Simulation summary

| compound | space group | case | method | remark | result |
|---|---|---|---|---|---|
| α-cristobalite SiO2(101) with 4.9 single silanols per nm² | - | band of the antisymmetric Si-Cl stretch of Cl bonded to Si (2 modes per cell) at the reacting site after the step O-H* + Si(nPr)Cl3 → O-SiCl3* + C3H8, 1.6 nm² cell | rev-vdW-DF2 | such values missed their lab check in r2SCAN+rVV10; the product may have lower forms | ω_harm (intensity-weighted mean) 590 cm-1 |
| silicon (Si) | - | Te_{Si}-O_{i}, charge +2, C1 but nearly Cs symmetry, local vibrational mode: the highest of 2, an asymmetric Si-O-Si stretch | r²SCAN | - | ν_harm(¹⁸O) − ν_harm(¹⁶O) for isotopic substitution of the defect O -52.1 cm-1 |
| reduced-density amorphous InGaZnO4 (ρ = 5.24 g cm⁻³) | - | O atom (neighbours Ga at 1.88 Å (which has 5 O), Zn at 1.88 Å (3 O), In at 2.13 Å (5 O); 2.53 Å from the defect) at an O vacancy holding two H (charge +1; as two H on metals; the missing O was bonded to 2 Ga and 2 Zn; nearest metals Ga at 1.8 Å, Zn at 2.1 Å, Ga at 2.7 Å, Zn at 3.0 Å and Zn at 3.6 Å) | HSE06 on r²SCAN geometries | a learned potential made the glass; the structure isn't a minimum in HSE06; this form is never the stable one in HSE06 | s-projected atomic spin population (PAW sphere) 0.005 electrons; p spin population ρp inside the atom's PAW sphere 0.165 electrons |
| amorphous Si3N4 with 4.3 NH2 and 4.3 NH per 100 Å² of surface | - | tricarbonyl(cycloheptatriene)molybdenum adsorbed, 1.16 nm² cell | transition-state theory on HSE06-D3(BJ)//r²SCAN+rVV10 | not checked against measurements; one patch of a glass that a learned potential made; the slab has a lower form | Arrhenius activation energy of molecular desorption at 250 °C 0.92 eV; log10[k_des,mol (s⁻¹)] at 150 °C 6.8; log10[k_des,mol (s⁻¹)] at 250 °C 9.0; log10[k_des,mol (s⁻¹)] at 350 °C 10.4; log10[k_des,mol (s⁻¹)] at 450 °C 11.3 |
| adsorbed RhO(acac) on the rhodium (211) surface | - | acac: acetylacetonate | RPBE//rev-vdW-DF2 | the same calculation in rev-vdW-DF2 missed its lab check | formation energy taking Rh(s), CH4(g), H2O(g) and H2(g) as the reference states 6.80 eV |
| gallium-doped tetragonal Hf0.5Zr0.5O2 (space group P42/nmc) with Ga on 6.25% of its cation sites and compensating vacancies on 1.56% of its O sites | - | clamped to the polar phase's (001) plane at 0% biaxial strain, in its own lowest orientation, one quasi-random Hf15Zr15Ga2O63 cell | r²SCAN | not checked against measurements; the tetragonal cell is distorted, and is tetragonal only on average | min(apc, bpc, cpc) 5.038 Å; intermediate pseudo-cubic cell parameter 5.079 Å; largest pseudocubic lattice parameter 5.264 Å |
| clean Cu(111) | - | HfCl4 adsorbed on a full inhibitor layer of diethyl sulfide (bound by Et2S → C4H9S* + ½ H2; 2.7 per nm²), less one molecule per cell,, 1.48 nm² cell | transition-state theory on r²SCAN+rVV10 | not checked against measurements; with estimated vibrations | Arrhenius activation energy of molecular desorption at 250 °C 1.52 eV; log10(ν_des / s⁻¹) for desorption of the intact molecule at 250 °C 16.8; log10[k_des,mol (s⁻¹)] at 150 °C -1.3; log10[k_des,mol (s⁻¹)] at 250 °C 2.2; log10[k_des,mol (s⁻¹)] at 350 °C 4.5 |
| formation of cyclo[CH(SiH)CHCHCHCH]* and H* from cyclo[CH(SiH2)CHCHCHCH]* on the Si termination of MnP-type RhSi(011) (lattice constants b < a < c) | - | - | rev-vdW-DF2 | this method missed its lab check | Ea from the adsorbed reactant 0.50 eV |
| NF3/m-HfO2(-111) (clean surface) | - | coverage 0.76 per nm², reacted: split into NO (with O from the surface, unbound) and 3 × F (on Hf), 3 F-N bonds opened | r²SCAN+rVV10 | not checked against measurements; other products may be lower | ΔE_ads, reactive, from the gas phase (exothermic < 0) -6.27 eV |
| silicon–carbon bond rupture by HF together with a second HF in water for the Si(OH)3–CH3 cluster representing a low-k organosilicate | - | 3 further explicit waters, etchant at 1 mol/L, its parts already together, associative path | LC-ωPBE-D3(BJ)/SMD//B3LYP-D4 | this method missed its lab check | ΔG of the reactant complex vs. separated reactants (25 °C) 24.5 kJ mol⁻¹; ΔG‡(TS1) vs. separated reactants (Si–F formation, 25 °C) 72.2 kJ mol⁻¹; G(adduct intermediate) − G(separated reactants) at 25 °C 65.5 kJ mol⁻¹; second transition-state free energy at 25 °C for silicon–carbon bond cleavage with 2 hydrogen transfers, referenced to infinitely separated reactants 169.6 kJ mol⁻¹; relative free energy of the product complex (PC) at 25 °C, with the sum of the isolated reactants set to zero -80.5 kJ mol⁻¹ |
| Ta adatom on the Si/Ta-terminated (110) surface of CuAl2-type Ta2Si | - | ideal cut, lowest-energy termination | r²SCAN + transition-state theory with r²SCAN vibrations | this method missed its lab check on pure metals' adatoms; its lowest form is Ta on Si's site plus Si adatom; this ideal face wouldn't be stable in equilibrium | base-10 logarithm of the defect diffusion coefficient (cm²/s) across [001] at 300 °C -21.0; log10 of the surface mass-transport diffusivity δD (cm³/s) at 100 °C across [001], stoichiometric crystal -58.6; log10 of the surface mass-transport diffusivity δD (cm³/s) at 300 °C across [001], stoichiometric crystal -41.4; log10 of the surface mass-transport diffusivity δD (cm³/s) at 400 °C across [001], stoichiometric crystal -36.6 |
| amorphous 4:2:3 indium-gallium-zinc oxide | - | O atom (neighbours Ga at 1.82 Å (which has 3 O), Zn at 1.93 Å (4 O), Zn at 1.93 Å (4 O); 2.76 Å from the defect) at an O vacancy (charge +1; the missing O was bonded to 1 In, 1 Ga and 1 Zn; nearest metals Ga at 1.7 Å, In at 2.3 Å, Zn at 2.4 Å, In at 2.9 Å and Zn at 3.2 Å) | LAK on r²SCAN geometries | a learned potential made the glass; it may ionize in a larger cell; this form is never the stable one in HSE06 | s-projected atomic spin population (PAW sphere) 0.007 electrons; p spin population ρp inside the atom's PAW sphere 0.049 electrons |
| CH3 on unpassivated, bare W(110) | - | coverage 0.88 per nm², intact | r²SCAN+rVV10 | - | surface deformation energy 0.06 eV; molecular deformation energy on adsorption 0.62 eV; interaction energy of adsorbate and substrate frozen in their adsorbed geometries -3.43 eV; E_ads,nl (nonlocal dispersion part of the adsorption energy) -0.21 eV; zero-point vibrational energy difference upon adsorption 0.10 eV; top harmonic vibrational wavenumber of the adsorbate 2843 cm-1 |
| gas-phase dissociative electron attachment e⁻ + NHEt → NEt⁻ + H | - | parent molecule: ethylaminyl radical | PBE0-D3(BJ)//ωB97X-D3(BJ) | not checked against measurements | minimum energy thermochemically required for the reaction at 0 K 3.36 eV |
| cobalt (Co) | #225 | freestanding (111) thin film (t = 0.8 nm), 4 atomic layers | r²SCAN on rescaled PBEsol geometries | this method missed its lab check on elements' work functions | workfunction ϕ 5.10 eV |
| amorphous 2:2:1 indium-gallium-zinc oxide | - | Ga atom (neighbours O at 1.86, 1.88, 1.89, 2.02 and 2.08 Å; nearest metal Ga at 3.03 Å; 2.83 Å from the defect) at interstitial H (charge +1; as a hydroxyl; nearest metals Ga at 2.5 Å, In at 2.7 Å, Ga at 2.8 Å, Zn at 2.8 Å and In at 2.9 Å) | r²SCAN ΔSCF | not checked against measurements; a learned potential made the glass; without the cell's charged background, about 0.2 eV higher per unit of positive charge | Ga 2p core-level binding energy shift relative to the Ga average in the defect-free film 0.66 eV |
| α-aluminium oxide | #167 | Ge_{Al}-V_{O}, charge 0, spin 1/2, about C1 symmetry, nucleus: Ge with 3 O at 1.95 to 2.20 Å, part of the defect and with the most spin | DD-PBE0 on HSE06 geometries | - | ⁷³Ge NQCC (eQV_zz/h) 57.5 MHz; local spin population from Voronoi analysis 0.260 electrons |
| the gas-phase dissociative electron attachment e⁻ + IF5 → IF4⁻ + F | - | - | ωB97M-V//ωB97X-D3(BJ) | not checked against measurements | minimum energy thermochemically required for the reaction at 0 K -1.01 eV |
| gas-phase reaction TaCl4(NHiPr) → TaHCl4 + HN=CMe2 | - | - | ωB97M(2)//PBE0-D3(BJ) | not checked against measurements | reaction enthalpy ΔHr at T = 298 K 201.6 kJ mol⁻¹ |
| a shorted capacitor of wurtzite Al0.86Sc0.14N (0001) between Cu(111) electrodes | - | 8 cation planes thick, ordered alloy with zigzag chains of the rarer cation, fcc Cu strained to fit the film, abrupt single-domain model, at the interface that the polarization points away from | r²SCAN+rVV10 | not checked against measurements | density of atomic contacts across the interface between film-side Sc and electrode-side Cu 6.6 per nm²; minimum distance between Sc in the film and Cu in the electrode 2.71 Å; mean interfacial bond length between film Sc and electrode Cu 3.01 Å |
| clean Ru(0001) | - | reaction CoCp(CO)2 → C7H4CoO2* + H* (by C-H scission; CoCp(CO)2 = dicarbonyl(cyclopentadienyl)cobalt), 1.01 nm² cell, gas at 10 Pa | transition-state theory on optB88-vdW//r²SCAN+rVV10 | r2SCAN+rVV10 missed its lab check on sticking probabilities; a lower path may exist; assumes that the H is carried off; with estimated vibrations | log10 of the net rate per site in s⁻¹ at 150 °C, ignoring competing reactions 4.2; log10 of the net rate per site in s⁻¹ at 250 °C, ignoring competing reactions 4.2; log10 of the net rate per site in s⁻¹ at 350 °C, ignoring competing reactions 4.2; log10 of the net rate per site in s⁻¹ at 450 °C, ignoring competing reactions 4.2 |
| H_i in a-In-Zn-O (In:Zn = 5:1) | - | - | HSE06 | a learned potential made the glass; not checked against measurements; the RPA puts such levels lower in energy | site-to-site standard deviation of the charge transition level ε(+1/-1) with the -1 state restricted to the hydride 0.20 eV |
| aluminum (Al) | #225 | bound vacancy–hydrogen pair, vacancies in equilibrium, under 1 bar of H2, if no compound forms | RPBE on rescaled r²SCAN geometries | not checked against measurements | log10 of the equilibrium concentration of dissolved H in atoms per host atom at 100 °C -17.3; log10 of the equilibrium concentration of dissolved H in atoms per host atom at 400 °C -10.7; log10 of the equilibrium concentration of dissolved H in atoms per host atom at 800 °C -7.6 |
| zirconium oxide (ZrO2) | #137 | Ru_{i} center | r²SCAN | this charge state isn't settled | d_min(Ru–O), q = +6 1.89 Å; d_min(Ru–O), q = +4 2.01 Å; d_min(Ru–O), q = +2 2.03 Å; d_min(Ru–O), q = 0 2.03 Å |